{"formula": "triclinic C15H17N3", "sg": "P-1, #2", "xc": "r2SCAN+rVV10 shifted to the HSE06 gap", "photon energy hν at the 1 per micron onset of direct absorption [eV]": 3.60, "calculated excess of the optical onset over the energy gap [eV]": 0.05, "photon energy hν at the 10 per micron onset of direct absorption [eV]": 3.63, "direct optical absorption coefficient α at λ = 589 nm [per μm]": 0.00, "ideal solar cell efficiency for a 0.5 μm thick absorber with direct absorption only [%]": 0.9}
{"formula": "monoclinic Ca4ZnFe3Si8O24", "sg": "P2, #3", "xc": "r2SCAN+U shifted to the HSE06 gap", "photon energy hν at the 1 per micron onset of direct absorption [eV]": 3.71, "calculated excess of the optical onset over the energy gap [eV]": 0.21, "photon energy hν at the 10 per micron onset of direct absorption [eV]": 6.60, "direct optical absorption coefficient α at λ = 589 nm [per μm]": 0.00, "ideal solar cell efficiency for a 0.5 μm thick absorber with direct absorption only [%]": 0.2}
{"formula": "orthorhombic GaTeF", "sg": "Pnnm, #58", "xc": "r2SCAN+rVV10 shifted to the HSE06 gap", "photon energy hν at the 1 per micron onset of direct absorption [eV]": 3.11, "calculated excess of the optical onset over the energy gap [eV]": 0.17, "photon energy hν at the 10 per micron onset of direct absorption [eV]": 3.66, "direct optical absorption coefficient α at λ = 589 nm [per μm]": 0.00, "ideal solar cell efficiency for a 0.5 μm thick absorber with direct absorption only [%]": 3.2}
{"formula": "monoclinic Ag2PbCl4", "sg": "C2/m, #12", "xc": "r2SCAN shifted to the HSE06 gap + spin-orbit coupling", "photon energy hν at the 1 per micron onset of direct absorption [eV]": 3.81, "calculated excess of the optical onset over the energy gap [eV]": 0.16, "photon energy hν at the 10 per micron onset of direct absorption [eV]": 4.09, "direct optical absorption coefficient α at λ = 589 nm [per μm]": 0.00, "ideal solar cell efficiency for a 0.5 μm thick absorber with direct absorption only [%]": 0.2}
{"formula": "rhombohedral Fr2AmTe3O12", "sg": "R-3m, #166", "xc": "r2SCAN shifted to the HSE06 gap", "photon energy hν at the 1 per micron onset of direct absorption [eV]": 3.28, "calculated excess of the optical onset over the energy gap [eV]": 0.06, "photon energy hν at the 10 per micron onset of direct absorption [eV]": 4.46, "direct optical absorption coefficient α at λ = 589 nm [per μm]": 0.00, "ideal solar cell efficiency for a 0.5 μm thick absorber with direct absorption only [%]": 2.0}
{"formula": "Ca2MnPaO6", "sg": "P21/c", "xc": "r2SCAN+U shifted to the HSE06 gap", "photon energy hν at the 1 per micron onset of direct absorption [eV]": 3.65, "calculated excess of the optical onset over the energy gap [eV]": 0.17, "photon energy hν at the 10 per micron onset of direct absorption [eV]": 4.58, "direct optical absorption coefficient α at λ = 589 nm [per μm]": 0.00, "ideal solar cell efficiency for a 0.5 μm thick absorber with direct absorption only [%]": 0.5}
{"formula": "orthorhombic LiCdPO4", "sg": "Pnma, #62", "xc": "r2SCAN shifted to the HSE06 gap", "photon energy hν at the 1 per micron onset of direct absorption [eV]": 6.20, "calculated excess of the optical onset over the energy gap [eV]": 0.98, "photon energy hν at the 10 per micron onset of direct absorption [eV]": 6.99, "direct optical absorption coefficient α at λ = 589 nm [per μm]": 0.00, "ideal solar cell efficiency for a 0.5 μm thick absorber with direct absorption only [%]": 0.0}
{"formula": "orthorhombic CaO2", "sg": "Pna21, #33", "xc": "r2SCAN shifted to the HSE06 gap", "photon energy hν at the 1 per micron onset of direct absorption [eV]": 5.89, "calculated excess of the optical onset over the energy gap [eV]": 0.07, "photon energy hν at the 10 per micron onset of direct absorption [eV]": 6.12, "direct optical absorption coefficient α at λ = 589 nm [per μm]": 0.00, "ideal solar cell efficiency for a 0.5 μm thick absorber with direct absorption only [%]": 0.0}
{"formula": "YbAgO2", "sg": "R-3m", "xc": "r2SCAN shifted to the HSE06 gap", "photon energy hν at the 1 per micron onset of direct absorption [eV]": 4.21, "calculated excess of the optical onset over the energy gap [eV]": 0.58, "photon energy hν at the 10 per micron onset of direct absorption [eV]": 4.27, "direct optical absorption coefficient α at λ = 589 nm [per μm]": 0.00, "ideal solar cell efficiency for a 0.5 μm thick absorber with direct absorption only [%]": 0.0}
{"formula": "orthorhombic BiO(NO3)", "sg": "Aem2, #39", "xc": "r2SCAN+rVV10 shifted to the HSE06 gap", "photon energy hν at the 1 per micron onset of direct absorption [eV]": 4.41, "calculated excess of the optical onset over the energy gap [eV]": 0.11, "photon energy hν at the 10 per micron onset of direct absorption [eV]": 4.91, "direct optical absorption coefficient α at λ = 589 nm [per μm]": 0.00, "ideal solar cell efficiency for a 0.5 μm thick absorber with direct absorption only [%]": 0.0}
{"formula": "triclinic C16H14Cl2N4OZn", "sg": "P-1, #2", "xc": "r2SCAN+rVV10 shifted to the HSE06 gap", "photon energy hν at the 1 per micron onset of direct absorption [eV]": 4.93, "calculated excess of the optical onset over the energy gap [eV]": 0.46, "photon energy hν at the 10 per micron onset of direct absorption [eV]": 5.01, "direct optical absorption coefficient α at λ = 589 nm [per μm]": 0.00, "ideal solar cell efficiency for a 0.5 μm thick absorber with direct absorption only [%]": 0.0}
{"formula": "LuVO4", "sg": "Cmcm", "xc": "r2SCAN shifted to the HSE06 gap", "photon energy hν at the 1 per micron onset of direct absorption [eV]": 4.89, "calculated excess of the optical onset over the energy gap [eV]": 0.03, "photon energy hν at the 10 per micron onset of direct absorption [eV]": 5.34, "direct optical absorption coefficient α at λ = 589 nm [per μm]": 0.00, "ideal solar cell efficiency for a 0.5 μm thick absorber with direct absorption only [%]": 0.0}